MACE-MPA-0+D3(BJ) (machine-learned potential) predicts that Ga2AlAs3 in P-4m2 (P-4m2 configuration, 44% heteroatomic pairs) has a formation energy of -0.4 eV per atom.

PBEsol gives Ge5C7 in Pmm2 a formation energy of 0.8 eV per atom.

SevenNet-l3i5 (machine-learned potential) predicts that TiMoN2 in R-3m has a formation energy of -1.0 eV per atom.

WC gives an atomically thin sheet of HfMoSe2Te2 (remark: doubtful: it includes the strain energy of another functional's geometry) a formation energy of -0.6 eV per atom.

PBE+D3(BJ) gives InGaPAs in R3m a formation energy of -0.2 eV per atom.

SCAN predicts that W2MoS9 in P-3m1 (remark: doubtful: it includes the strain energy of another functional's geometry) has a formation energy of 0.0 eV per atom.

PBE predicts that MoGeO4 in Cmmm has a formation energy of -1.7 eV per atom.

PBE+D3 predicts that GaAl2N3 in Cm (Cm configuration, 50% heteroatomic pairs) (remark: doubtful: it includes the strain energy of another functional's geometry) has a formation energy of -1.1 eV per atom.

MACE-MPA-0 (machine-learned potential) predicts that W3MnCo4P4 in Pm has a formation energy of -0.5 eV per atom.

PET-OMAD-S (machine-learned potential) predicts that AuAgAl in R3m has a formation energy of -0.2 eV per atom.

PBEsol predicts that NiAg3In8 in C2 has a formation energy of -0.1 eV per atom.

PBEsol gives NiBi2SiO6 in R3 a formation energy of -1.5 eV per atom.

PBEsol predicts that MgCoF4 in Cmmm has a formation energy of -2.6 eV per atom.

LDA gives Ta2Nb2CN3 in I4/mmm (remark: doubtful: it includes the strain energy of another functional's geometry) a formation energy of -1.1 eV per atom.

revPBE predicts that IrO2 in Pa-3 (remark: doubtful: it includes the strain energy of another functional's geometry) has a formation energy of -0.5 eV per atom. Measurements on IrO2 (P42/mnm) find a formation enthalpy of -249.4 kJ/mol.

LDA gives KAgI2 in P-3m1 a formation energy of -1.1 eV per atom.

PET-OMAD-S (machine-learned potential) predicts that Pb2Si in Imm2 has a formation energy of 0.4 eV per atom.

MS2 predicts that InAlSb2 in P3m1 (remark: doubtful: it includes the strain energy of another functional's geometry) has a formation energy of -0.1 eV per atom.

PET-OMat-S (machine-learned potential) predicts that CdMgTe2 in P3m1 has a formation energy of -0.7 eV per atom.

PBE predicts that KInTe2 in I4/mcm has a formation energy of -0.7 eV per atom.

PET-OMat-S (machine-learned potential) predicts that HfMnSi in Pnma has a formation energy of -0.7 eV per atom.

SevenNet-0 (machine-learned potential) predicts that an atomically thin sheet of MoSeTe has a formation energy of -0.5 eV per atom.

PBE predicts that LiNbO3-type MnSnO3 (remark: not the ground state) has a formation energy of -1.6 eV per atom.

PBE predicts that Li4SnS3O in Cmc21 has a formation energy of -1.2 eV per atom.